Calculated properties

La2WN3 (Immm)
functional: r²SCAN
magnetic moment: 0.0 μB/atom